DFT results

D019 Ti₃In, Nb substituting for In (Nb_In), 1 in 6; OFR2; substitution energy E_sub 1.2 eV
MgZrRhZn [F-43m]; PBEsol; formation energy -0.5 eV atom⁻¹
Sc2RuGeSi [C2/m], (010) surface, 4.0 Å film; PBEsol; E_surf 2.0 J m⁻²
Ba3Sc2WO9 [P-3m1]; HSE06; calculated widest band gap in the vicinity of the Fermi level 3.867 eV; calculated E_LUMO − E_HOMO 3.867 eV
In₅AlP₄Sb₂ [#156]; r²SCAN; a-axis lattice constant 4.271 Å; lattice parameter c 21.08 Å
nickel digermanide [#225], neutral Ge vacancy (V_Ge), 24-atom cell; PBEsol+DMFT; largest paramagnetic-state d-shell local moment at long times 0.029 μ_B; largest unscreened (instantaneous) d-shell local moment 0.992 μ_B
Mn2Au3 [Fmmm], neutral Au vacancy (10-fold site), 30-atom cell; PBEsol; density of states N(E) averaged over approximately EF ± 0.4 eV 0.525 states/eV per atom; total spin moment per cell 0.000 μ_B; largest atomic spin magnetic moment 3.908 μ_B
W₂Rh₃Zn [#123]; PBEsol; density of states N(E) averaged over approximately EF ± 0.4 eV 0.569 states/eV per atom
TaRhNiZn [I-4m2], (100) surface, 5.8 Å film; HISS; density of states N(E) averaged over approximately EF ± 0.2 eV 0.375 states/eV per atom
GeAs₂Te₄ [#166]; mBEEF; calculated widest band gap in the vicinity of the Fermi level 0.369 eV; calculated E_LUMO − E_HOMO 0.369 eV
Y₄Zr₃O₁₂ [#2], vanadium substituting for Zr (site 2 of 2), 1 in 6; HSE06; substitution energy E_sub 3.6 eV
ordered W₀.₇₅Mo₀.₂₅C (100) surface [#44], 7.2 Å film; r²SCAN; mean nearest-neighbour (NN) spacing 2.115 Å; height difference between the highest and lowest nuclei in the film 5.639 Å; minimum atomic pair distance r_min 2.034 Å